Calculated properties

According to r2SCAN+rVV10, C7H12N2O6 [P2_1] has an occupation n_2p per C atom of 2.4, a C 2p-band center vs. VBM (occupied states) of -5.85 eV, an occupation n_1s per H atom of 0.5, a H 1s-band center vs. VBM (occupied states) of -6.91 eV, an occupation n_2p per O atom of 4.8 and an O 2p-band center vs. VBM (occupied states) of -4.28 eV.
At the r2SCAN+rVV10 level, C7H6AuCl3N2 [Cc] shows an occupation n_5d per Au atom of 9.0, an Au 5d-band center vs. VBM (occupied states) of -3.72 eV, an occupation n_2p per C atom of 2.7, a C 2p-band center vs. VBM (occupied states) of -4.39 eV, an occupation n_2p per N atom of 3.7 and a N 2p-band center vs. VBM (occupied states) of -4.68 eV.
According to r2SCAN meta-GGA, Ag6Zn3In [P2_1/m] has an occupation n_5p per In atom of 2.7 and a centre of gravity of the occupied In 5p states with respect to the Fermi energy of -3.45 eV.
According to r2SCAN meta-GGA, Y2InB2 [Cmmm] has an occupation n_2p per B atom of 2.5 and a centre of gravity of the occupied B 2p states with respect to the Fermi energy of -3.50 eV.
At the r2SCAN+rVV10 level, C4H3BrO4 [P-1] shows an occupation n_2p per C atom of 2.2, a C 2p-band center vs. VBM (occupied states) of -5.09 eV, an occupation n_1s per H atom of 0.5, a H 1s-band center vs. VBM (occupied states) of -6.64 eV, an occupation n_2p per O atom of 4.6 and an O 2p-band center vs. VBM (occupied states) of -3.68 eV.
According to r2SCAN+rVV10, C8H16Br4S2Te [P21/c] has an occupation n_2p per C atom of 3.2, an occupation n_1s per H atom of 0.7, a H 1s-band center vs. VBM (occupied states) of -5.30 eV, an occupation n_5s per Te atom of 2.0, a Te 5s-band center vs. VBM (occupied states) of -10.94 eV and an occupation n_5p per Te atom of 2.9.
According to r2SCAN+U, Cu3NiO(PO4)2 [P2_1/c] has an occupation n_3d per Cu atom of 9.2, a Cu 3d-band center vs. VBM (occupied states) of -3.31 eV, an occupation n_3d per Ni atom of 8.2, a Ni 3d-band center vs. VBM (occupied states) of -2.59 eV, an occupation n_3p per P atom of 1.0 and a P 3p-band center vs. VBM (occupied states) of -5.72 eV.
At the r2SCAN meta-GGA level, Pd2Ag3Au4 [C2/m] shows an occupation n_4d per Pd atom of 9.5, a centre of gravity of the occupied Pd 4d states with respect to the Fermi energy of -2.13 eV, an occupation n_4d per Ag atom of 9.9, a centre of gravity of the occupied Ag 4d states with respect to the Fermi energy of -4.51 eV, an occupation n_5d per Au atom of 9.8 and a centre of gravity of the occupied Au 5d states with respect to the Fermi energy of -4.21 eV.